DFT results

r2SCAN meta-GGA gives C1 Zr3 (Immm, #71) an unscreened free-carrier plasma energy ħω_p of 3.59 eV, a smallest principal value of unscreened ħω_p of 3.11 eV, a lowest plasmon energy of 17.25 eV, an α$_{s}$ (opaque sample) of 47 %, a visible light transmittance of a 10 nm film of 30 % and a bandwidth of hyperbolic dispersion of 0.00 eV.
r2SCAN meta-GGA gives TaMo3B2C2 (Amm2) an unscreened free-carrier plasma energy ħω_p of 4.01 eV, a smallest principal value of unscreened ħω_p of 2.58 eV, an α$_{s}$ (opaque sample) of 42 %, a visible light transmittance of a 10 nm film of 14 %, a bandwidth of hyperbolic dispersion of 0.00 eV and a mean interband ε″ (800–2500 nm) of 36.
r2SCAN meta-GGA gives Cu1 Rh1 Zr1 (Imm2, #44) an unscreened free-carrier plasma energy ħω_p of 4.05 eV, a smallest principal value of unscreened ħω_p of 3.45 eV, a lowest plasmon energy of 11.94 eV, an α$_{s}$ (opaque sample) of 50 %, a visible light transmittance of a 10 nm film of 27 % and a bandwidth of hyperbolic dispersion of 0.00 eV.
r2SCAN meta-GGA gives In4 Mg1 Rh5 (P4/mmm, #123) an unscreened free-carrier plasma energy ħω_p of 4.36 eV, a smallest principal value of unscreened ħω_p of 3.86 eV, a lowest plasmon energy of 12.98 eV, a −Re(ε)/Im(ε) at a wavelength of 633 nm of 0.06, an α$_{s}$ (opaque sample) of 45 % and a visible light transmittance of a 10 nm film of 29 %.
r2SCAN meta-GGA predicts that Ba3 Cu2 Ga2 (C2/m, #12) has an unscreened free-carrier plasma energy ħω_p of 2.15 eV, a smallest principal value of unscreened ħω_p of 1.79 eV, a lowest plasmon energy of 9.38 eV, a −Re(ε)/Im(ε) at a wavelength of 633 nm of 0.34, an α$_{s}$ (opaque sample) of 46 % and a visible light transmittance of a 10 nm film of 40 %.
r2SCAN meta-GGA gives Bi1 Ga1 O6 Sb1 (P$\bar{3}$1c, #163) an unscreened free-carrier plasma energy ħω_p of 2.73 eV, a smallest principal value of unscreened ħω_p of 2.48 eV, a lowest plasmon energy of 1.22 eV, an interband absorption edge of 1.22 eV, a width of the transparency window above the plasmon of 0.00 eV and an α$_{s}$ (opaque sample) of 75 %.
r2SCAN meta-GGA gives Mg1 Pd1 Sm1 (P$\bar{6}$2m, #189) an unscreened free-carrier plasma energy ħω_p of 3.29 eV, a smallest principal value of unscreened ħω_p of 2.94 eV, a lowest plasmon energy of 11.78 eV, a −Re(ε)/Im(ε) at a wavelength of 633 nm of 0.51, an α$_{s}$ (opaque sample) of 37 % and a visible light transmittance of a 10 nm film of 33 %.
r2SCAN meta-GGA gives Sr2Pt2Al (Immm) an unscreened free-carrier plasma energy ħω_p of 3.97 eV, a smallest principal value of unscreened ħω_p of 2.11 eV, a lowest plasmon energy of 12.02 eV, a −Re(ε)/Im(ε) at a wavelength of 633 nm of 0.41, an α$_{s}$ (opaque sample) of 43 % and a visible light transmittance of a 10 nm film of 42 %.
r2SCAN meta-GGA predicts that Au2 Bi1 Ge1 (Pmmn, #59) has an unscreened free-carrier plasma energy ħω_p of 6.48 eV, a smallest principal value of unscreened ħω_p of 6.03 eV, a lowest plasmon energy of 11.63 eV, a −Re(ε)/Im(ε) at a wavelength of 633 nm of 0.73, an α$_{s}$ (opaque sample) of 25 % and a visible light transmittance of a 10 nm film of 22 %.
r2SCAN meta-GGA gives TiMn2Co5 (I4/mmm) an unscreened free-carrier plasma energy ħω_p of 3.30 eV, a smallest principal value of unscreened ħω_p of 2.09 eV, a lowest plasmon energy of 15.34 eV, an α$_{s}$ (opaque sample) of 42 %, a visible light transmittance of a 10 nm film of 20 % and a bandwidth of hyperbolic dispersion of 0.00 eV.
r2SCAN meta-GGA predicts that C1 Si1 Ta2 (P6$_{3}$/mmc, #194) has an unscreened free-carrier plasma energy ħω_p of 4.51 eV, a smallest principal value of unscreened ħω_p of 4.12 eV, a lowest plasmon energy of 21.53 eV, an α$_{s}$ (opaque sample) of 43 %, a visible light transmittance of a 10 nm film of 17 % and a bandwidth of hyperbolic dispersion of 0.00 eV.
r2SCAN meta-GGA predicts that Pt2 Sb1 Sn1 Sr1 (P4/nmm, #129) has an unscreened free-carrier plasma energy ħω_p of 4.88 eV, a smallest principal value of unscreened ħω_p of 4.23 eV, a lowest plasmon energy of 13.17 eV, a −Re(ε)/Im(ε) at a wavelength of 633 nm of 0.42, an α$_{s}$ (opaque sample) of 41 % and a visible light transmittance of a 10 nm film of 36 %.